Crystal & Symmetry & Method & Remark & Hole conductivity effective mass (directional harmonic mean) [m_e] \\
\hline
ordered GeS₀.₂₅Se₀.₇₅ & Pm, #6 & PBE & doubtful & 0.596 \\